Computed values

interfacial Ni at coincident Mo(001)/TiN(001), one solute atom per 0.79 nm², matched at 8:9 surface cells, rotated by 45°, TiN strained by -0.7% and -0.7%
functional: DFT (r2SCAN)
remark: not checked against measurements; an idealized interface, with no sites tried inside the TiN
segregation energy at the most stable site, relative to a substitutional site in bulk Mo (negative = favorable segregation): -2.74 eV

cubic AlP, In-on-Al substitution (InAl), neutral, 1e20 defects/cm³
functional: HSE06 (partly with r²SCAN force constants) + T-matrix and Boltzmann transport
remark: the same calculation in r2SCAN missed its lab check
reduction in lattice thermal conductivity at room temperature: 55 %
defect contribution to the thermal resistivity at room temperature: 12 m K/kW

bare Mo(110), reaction AlEt3 → C6H14Al* + H* (by C-H scission; AlEt3 = triethylaluminium) at a full inhibitor layer of butanethiol (bound by BuSH → C4H9S* + ½ H2; 5.9 per nm²), less one molecule per cell,, 1.54 nm² cell, gas at 10 Pa
functional: transition-state theory on r²SCAN+rVV10
remark: not checked against measurements; an unconfirmed saddle; the inhibitors move aside, over an unknown barrier; the top may be a constrained point on the way into the layer; with estimated vibrations
Arrhenius activation energy Ea with the adsorbed state as initial state, T = 250 °C: 1.46 eV
log10 of the attempt frequency for reaction from the adsorbed state in s⁻¹ at 250 °C: 10.7
log10(k/s⁻¹) from the adsorbed state at 250 °C: -3.4
log10(k_−1/s⁻¹) for the reverse step at 250 °C: 7.8
log10 of the reactive uptake coefficient at 250 °C: -16.9

SiO2 on Si0.75Ge0.25(001) coherently strained to Si, Si dangling bond (backed by two Si and one Ge, a centre of the Pb family) near the interface, 0.9 Å into the Si0.75Ge0.25 from interface 1, total charge +1, reaction: Si-H + H on an anion → bare Si + H2
functional: DFT (r2SCAN)
remark: one path at one site in one model; the reactants have a lower arrangement; a lower spin state wasn't relaxed; the same calculation in HSE06 missed its lab check
initial state (IS) energy with the zero set at the noninteracting neutral dangling bond, gas-phase H2 and Si0.75Ge0.25 valence-band-edge hole: 0.13 eV

rearranged form of amorphous SiO2 with free OH, after adsorbing 2.8 HF per nm², reaction HF(g) → HF(surface, split or whole), 1.45 nm² cell
functional: RPBE//r²SCAN+rVV10
remark: not checked against measurements; a rebuilt layer, which a real surface needn't reach; its edge-sharing tetrahedra may be unusually reactive; one patch of a glass that a learned potential made
coverage-averaged reaction energy, 0 → this coverage: -1.39 eV
average reaction energy from 1.4 per nm² to this coverage: -0.96 eV

gaseous HfCl2(NH3), name: amminedichlorohafnium
functional: ωB97M-V//ωB97X-D3(BJ)
remark: not checked against measurements; spin-contaminated
first vertical ionization energy: 6.43 eV
adiabatic ionization energy (AIE): 5.84 eV
vertical first electron affinity: 0.49 eV
adiabatic electron affinity: 0.58 eV
vertical detachment energy of the anion: 0.73 eV

amorphous oxide with a metal composition of In:Ga:Zn = 5:1:3, O atom (neighbours Ga at 1.87 Å (which has 4 O), Zn at 1.88 Å (3 O), Zn at 1.91 Å (4 O); 2.86 Å from the defect) at an O vacancy (charge +2; the missing O was bonded to 2 In and 2 Zn; nearest metals In at 2.4 Å, Zn at 2.5 Å, Zn at 2.5 Å, In at 2.7 Å and Zn at 3.0 Å), 1 eV broadening, energy scale calibrated to ZnO's measured peak
functional: r²SCAN with a full core hole
remark: not checked against measurements; a learned potential made the glass
maximum cross-section σ_max of the 1st of 4 O K-edge absorption peaks: 0.87 Mb
O K-edge XAS intensity at the top of peak 2 of 4 (as a cross section): 0.85 Mb
photoabsorption cross-section σ at the 3rd of 4 O K-edge peaks: 0.55 Mb
O K-edge NEXAFS peak height (absolute cross section, 4th of 4 peaks): 0.43 Mb

SiH3SiH2 adsorbed on Ni/Si-terminated NiSi(111) precovered with 1.9 acac per nm², 1.54 nm² cell, acac: acetylacetonate
functional: r²SCAN+rVV10//rev-vdW-DF2
remark: the same calculation in rev-vdW-DF2 missed its lab check on clean surfaces
E_form using SiH4 gas and H2 gas as references: -0.87 eV

atomic F adsorbed on amorphous Al2O3 with 7.2 F per nm², coverage 0.90 per nm²
functional: r²SCAN+rVV10
remark: one small patch, and a learned potential made the glass; the surface is metastable, as it has a lower form; a bond of the surface opens
net QTAIM charge of the adsorbate: -0.89 e
ΔE_vac on adsorption: -0.30 eV
adsorbate magnetic moment, Hirshfeld spin analysis, magnitude: 0.00 Bohr magnetons

Si, Al at an interstitial site (Al_i), charge +1
functional: DFT-PBEsol
remark: from a small supercell, whose images affect the defect strongly
on-site IFC of Al (isotropic): 8.0 eV/Å²

gas-phase reaction SiH3(vinyl) → SiH3 + vinyl
functional: a collision-limit estimate on CCSD(T)//PBE0-D3(BJ)
remark: not checked against measurements
upper limit of log10 k∞ (k∞ in s⁻¹) at 200 °C: -25.4
upper limit of log10 k∞ (k∞ in s⁻¹) at 300 °C: -17.7
upper limit of log10 k∞ (k∞ in s⁻¹) at 400 °C: -12.3

Si dangling orbital (•Si≡Ge2O) in the near-interface region of HfO2/SiO2 on (001)-oriented Si0.75Ge0.25 strained to the Si lattice, 0.4 Å into the Si0.75Ge0.25 from interface 4, the lower (001) face of Si0.75Ge0.25 against SiO2, total charge 0, reaction: among the atoms of Si-Cl + H2O, a step that breaks Si-Cl and forms Si-O, Hf-Cl and Cl-H
functional: hybrid DFT (HSE06)
remark: one path at one site in one model; not checked against measurements
energy of the final state with respect to the neutral passivated site alone and a free H2O molecule: -0.61 eV

O_i in amorphous In2O3, at a site where it rests at charge 0 as a peroxide ion, with O bonded to In at 2.23 Å, In at 2.31 Å, In at 2.49 Å, and O bonded to In at 2.16 Å, In at 2.43 Å
functional: hybrid DFT (HSE06)
remark: a learned potential made the glass; not checked against measurements, and a related check on crystals missed; the RPA puts such levels lower in energy; one site in one model
transition level ε(0/2-) measured down from the CBM: 0.43 eV

borophosphosilicate glass with three B and two P to 14 Si (modelled as Si28B6P4O75), reaction B-O + HF → B-F + H-O of one molecule with one B-O bond, at one 1.35 Å bond picked for a low product, with the attacked B bonded to 3 O, and the leaving O to 1 B and 1 Si at an angle of 134° to the bond, at the transition state
functional: r²SCAN+rVV10
remark: the glass is a bond-switching model; the attacked bond doesn't fully break
imaginary vibrational frequency with the remaining glass atoms frozen: 885 cm^-1
separation between the B under attack and the departing O: 1.50 angstrom
distance between the attacked B and the F of the molecule: 1.75 angstrom
internuclear distance r from the transferred H to the F of the attacking molecule: 1.21 angstrom
interatomic distance between the departing O and the migrating H: 1.18 angstrom

Cu at the Ru(0001)/β-Si3N4(0001) coincidence interface, one solute atom per 1.58 nm², matched at 25:3 surface cells, rotated by 30°, Si3N4 strained by 2.6% and 2.6%
functional: RPBE
remark: the same calculation in r2SCAN missed its lab check; an idealized interface, with no sites tried inside the Si3N4
Δ(2γ_int) per solute atom in the Rice-Wang model, solute on the Ru fracture surface (negative = embrittling): 0.00 eV

formation of IrHCl2(CO)3 from IrCl(CO)3 and HCl by gas-phase oxidative addition
functional: transition-state theory with Eckart tunneling on ωB97M-V//ωB97X-D3(BJ)
remark: this method missed its lab check on rates; may be far slower at low pressure
log10 k_HPL at 100 °C (k in cm³/molecule/s): -25.7
log10 k_HPL at 200 °C (k in cm³/molecule/s): -23.1
log10 k_HPL at 300 °C (k in cm³/molecule/s): -21.4
log10 k_HPL at 400 °C (k in cm³/molecule/s): -20.1

an As vacancy near the interface of Al2O3 on cation-terminated In0.5Ga0.5As(001), 7.9 Å into the In0.5Ga0.5As from interface 2, the lower cation-terminated (001) face of In0.5Ga0.5As against Al2O3, at a site bonded to 2 Ga + 2 In
functional: HISS
remark: one site in one model; a metastable level in HSE06; the same calculation in HSE06 missed its lab check
trap energy ET − EV for the +3/+2 transition, with respect to the In0.5Ga0.5As valence band: 0.13 eV

amorphous phase of Zr2Al2O7, reaction Zr-O + H2O → Zr-OH + H-O of one molecule with one Zr-O bond, at one 2.38 Å bond picked as typical, with the attacked Zr bonded to 7 O, and the leaving O to 1 Al and 3 Zr at angles of 87°, 90° and 129° to the bond, before the molecule comes
functional: r²SCAN+rVV10
remark: a learned potential made the glass
Bader atomic charge Q of the attacked zirconium centre: 2.66 e
net Bader charge on the departing O: -1.46 e

gas-phase dissociation MoOCl(OiPr) → MoCl(OiPr) + O
functional: r²SCAN-D4//ωB97X-D3(BJ)
remark: not checked against measurements
bond strength (BDE, 0 K): 6.85 eV

InGaZnO4 (amorphous), O atom (bonded to 2 In, 1 Ga and 1 Zn; 3.83 Å from the defect) at interstitial H (charge -1; as a hydroxyl; nearest metals Zn at 2.3 Å, Ga at 2.3 Å, Ga at 2.5 Å, Ga at 2.6 Å and Zn at 2.9 Å)
functional: LAK on r²SCAN geometries
remark: such values missed their lab check; a learned potential made the glass; it may ionize in a larger cell; metals trap two of the electrons, and in HSE06 such forms are almost never as stable as charge +1; the sign means little, as η is near 1
¹⁷O C_Q: 1.87 MHz

Nb grown pseudomorphically on clean WC(0001) with W termination, 2 monolayers
functional: r²SCAN+rVV10
work function Φ: 4.76 eV
minimum first-layer–substrate W distance: 2.80 angstrom
q_Bader per atom (first layer): 0.28 e
unsigned Hirshfeld spin moment per atom in the outermost layer: 0.00 Bohr magnetons
surface-layer d-band centre with respect to the Fermi level: 0.87 eV

interstitial H in amorphous In-Ga-Zn oxide (In:Ga:Zn = 3:1:2), 168-atom sample no. 3
functional: DD-PBE0 + transition-state theory with r²SCAN prefactors
remark: a learned potential made the glass; the activation energy is too high, to judge by measurements; corrected for the glass's own relaxation
activation energy of diffusion for the defect in the +1 charge state, 100–400 °C: 1.30 eV
log10 of the diffusion pre-exponential factor D0 in cm²/s, charge state +1, 100 to 400 °C: -1.5

amorphous Si3N4 with surface densities of 4.3 NH2 and 4.3 NH per nm², reaction [C3H4F3S]* + MoO2Cl2 → Cl* + [C3H4F3S]MoO2Cl at a full inhibitor layer of CF3C2H4SH (bound by CF3C2H4SH + NH2* → C3H4SF3* + NH3; 3.4 per nm²), 1.16 nm² cell, gas at 10 Pa
functional: transition-state theory on r²SCAN+rVV10
remark: not checked against measurements; from a constrained structure, not a true saddle; its edge-sharing tetrahedra may be unusually reactive; one patch of a glass that a learned potential made; the slab has a lower form; the true top may be higher; with estimated vibrations
common logarithm of the net per-site reaction rate in s⁻¹ at 250 °C, competition from other reactions ignored: 0.9
common logarithm of the net per-site reaction rate in s⁻¹ at 400 °C, competition from other reactions ignored: 0.6
common logarithm of the net per-site reaction rate in s⁻¹ at 550 °C, competition from other reactions ignored: 0.5

aqueous oxidation of the Si-Si bond of SiH3-SiH3 (a cluster model of silicon) by H2SO5, 3 further explicit waters, etchant at 1 mol/L, its parts already together, one-step oxidation
functional: LC-ωPBE-D3(BJ)/SMD//B3LYP-D4
remark: this method missed its lab check
G(reactant complex) − G(separated reactants) at 25 °C: 26.4 kJ/mol
Gibbs energy of the transition state relative to the separated reactants (2 Si-O bonds form, Si-Si breaks, O-O breaks and 2 H transfers, 25 °C): 153.6 kJ/mol
relative free energy of the product complex (PC) at 25 °C, with the sum of the isolated reactants set to zero: -477.1 kJ/mol